Simulation summary

ordered Ba0.5Sr0.5Ge2Sb2 [P2/m, no. 10] was studied in HSE06 (remark: doubtful: it includes the strain energy of another functional's geometry), where its energy of mixing ΔE_mix (reference states: SrGe2Sb2 and BaGe2Sb2, both in space group R-3m) equals -0.535 meV atom⁻¹.
Au3AgCu2 [P4/mmm, no. 123] was studied in PET-OMat-S (machine-learned potential), where its min. optical phonon freq. at Γ (imag. as negative) equals 50.50 cm⁻¹.
Within r2SCAN, a neutral V_Si center (site 2 of 3) in La2Rh3GaSi4 [P-4m2, no. 115] (calculated in a cell of 30 atoms) is found to have a density of states N(E) averaged over approximately EF ± 0.4 eV of 0.531 states/eV per atom.
Within r2SCAN+SOC, a neutral Sn_i center in Y5SnTe4 [I4/m, no. 87] (calculated in a cell of 30 atoms) is found to have a density of states N(E) averaged over approximately EF ± 0.4 eV of 0.383 states/eV per atom.
A neutral As-on-Ga antisite (site 4 of 4) in Ga8P7As [Fmm2] (32-atom cell) was studied in PBEsol, where its calculated max. energy gap near EF equals 0.206 eV and its calculated highest occupied to lowest unoccupied eigenvalue gap equals 0.206 eV.
A S_Se center in MgCu2SnSe4 [P-42m, no. 111] (1 out of 16) was studied in optPBE-vdW (remark: doubtful: it includes the strain energy of another functional's geometry), where its substitution energy equals -0.38 eV.
MoNbSe4 [Pmma] was studied in PBEsol+DMFT, where its largest long-lived d-shell local moment in the paramagnetic state equals 0.195 μB, its largest instantaneous d-shell moment m_inst equals 1.777 μB and its effective mass enhancement equals 1.142.
Within r2SCAN+D3(BJ), a nanosheet of AsSeCl [P63mc, no. 186] (1L) is found to have a mean nearest-neighbor separation of 2.623 Å, a geometric thickness (center to center of the outermost atoms) of 3.087 Å and a lattice parameter a of 3.707 Å.
Within HSE06, a (110)-oriented surface of LiBi3O4At2 [Amm2, no. 38] (7.9 Å slab) is found to have an IP of 4.77 eV.
A (110)-oriented surface of Rh2ZnGe [P4/mmm, no. 123] (6.4 Å slab) was studied in r2SCAN+D3(BJ)-ATM, where its workfunction equals 4.67 eV.
Within optB88-vdW, a La_Ta center in A15 Ta3Sn (1 out of 24) is found to have a density of states N(E) averaged over approximately EF ± 0.4 eV of 0.956 states/eV per atom.
Within LDA, Zr3C [R-3m] is found to have a calculated bandgap energy of 0.00 eV.
A neutral V_Ga center in NbGaF6 [R-3, no. 148] (vs. pure elements, 32 atoms/cell) was studied in SevenNet-l3i5 (machine-learned potential) (remark: doubtful), where its energy of formation equals 1.44 eV.
Lu2S2Te [Immm, no. 71] was studied in PBEsol, where its calculated max. energy gap near EF equals 1.414 eV and its calculated highest occupied to lowest unoccupied eigenvalue gap equals 1.414 eV.
A neutral Au_Y center in Mg3Y3AuAgCu [P3, no. 143] (calculated in a cell of 27 atoms) was studied in r2SCAN, where its average outward displacement of the defect's nearest neighbors equals -0.062 Å and its maximum atomic displacement in the host lattice equals 0.279 Å.
Within HSE06, Ta5Co [C2/m, no. 12] (remark: doubtful: the cells may be in different spin or electronic states, so their differences needn't come from the stated change) is found to have a density of states N(E) averaged over approximately EF ± 0.2 eV of 0.493 states/eV per atom.
A Bi_Y center (next to 1 C, 2 P and 3 S) in Y8CP3S4 [R-3m, no. 166] (1 out of 16) was studied in PBEsol, where its density of states N(E) averaged over approximately EF ± 0.4 eV equals 0.271 states/eV per atom.
Within PBEsol, a (100)-oriented surface of PuPd2Si2 [I4/mmm, no. 139] (8.1 Å slab) (remark: not the ground state) is found to have a density of states N(E) averaged over approximately EF ± 0.2 eV of 2.016 states/eV per atom, a spin polarisation of the electronic states near the Fermi level of 70.80 % and a highest spin moment of any atom of 5.374 μB.
ordered Mg0.5Zn0.5MoN2 [P-3m1, no. 164] was studied in RS-DDH, where its calculated max. energy gap near EF equals 1.177 eV and its calculated highest occupied to lowest unoccupied eigenvalue gap equals 1.177 eV.
MgHfPtZn [F-43m, no. 216] was studied in r2SCAN, where its lattice parameter a equals 6.463 Å.
ordered InCuHfSe2.5S0.5 [Pm, no. 6] was studied in PET-OMat-S (machine-learned potential), where its shear sound speed (polycrystalline) equals 1.715 km s⁻¹ and its ΘD (elastic) equals 196.0 K.
HfRhAl [Pnma] was studied in r2SCAN, where its volume per atom equals 16.8 A^3/atom.
Ca2Rh2In7Sn [Cm] (far pair) was studied in PET-OMAD-S (machine-learned potential) (remark: doubtful: the cell, or its vacuum, may be too small for this result), where its pair interaction energy E_int (negative values indicate attraction) equals -0.052 eV.
As2PS6 [P-31m, no. 162] was studied in LDA, where its calculated bandgap energy equals 0.00 eV.
Within HSE06, a (100)-oriented surface of Pd2Au6Al [C2/m, no. 12] (14.1 Å slab) is found to have a calculated bandgap energy of 0.00 eV.
A slab cut parallel to the (11-20) plane of YbHg2 (thickness ~10 Å, Mg replacing the outermost Hg atoms) was studied in TASK, where its workfunction equals 3.71 eV.
Hf3Ir3Co3Al2In [Imm2, no. 44] was studied in HSE06, where its E_f equals -0.90 eV/atom.
The (100) surface of KNa2CrO4 [I-42m] (14.4 Å film) was studied in r2SCAN, where its mean nearest-neighbor separation equals 1.964 Å, its film thickness (nucleus to nucleus) equals 13.33 Å and its shortest interatomic distance equals 1.662 Å.
A (110)-oriented surface of Sr3BeN2O [P4/mmm, no. 123] (5.3 Å slab) was studied in HSE06, where its IP equals 3.15 eV.
Within HSE06, the (11-20) surface of SrCuO6I [P312] (10.3 Å film) is found to have a CBM depth below vacuum of 5.30 eV.
Within r2SCAN, a (11-20)-oriented surface of FeIr2 [P-3m1, no. 164] (5.3 Å slab) is found to have a density of states N(E) averaged over approximately EF ± 0.2 eV of 1.135 states/eV per atom, a spin polarisation of the electronic states near the Fermi level of 11.72 % and a highest spin moment of any atom of 3.368 μB.
The (101) surface of CuInSn [P42/mmc] (14.6 Å film) was studied in vdW-DF-cx, where its calculated bandgap energy equals 0.00 eV.